1. Al5Co4Ru(110) surface [P4/mmm], film 8.1 angstroms in thickness: HSE06 (remark: doubtful: it includes the strain energy of another functional's geometry) surface formation energy 2.52 J m⁻²
2. PtGeTe [P213], (001) surface, 6.3 Å film: r²SCAN average distance from each atom to its closest neighbor 2.467 Å, geometric slab thickness excluding atomic radii 4.779 Å, minimum atomic pair distance r_min 2.365 Å
3. PtRh3 [I4/mmm]: PET-OMat-S (machine-learned potential) K_0 245 GPa
4. InBi [Pmmn], (010) surface, 8.5 Å film: HSE06 (remark: doubtful: it includes the strain energy of another functional's geometry) surface formation energy 0.43 J m⁻²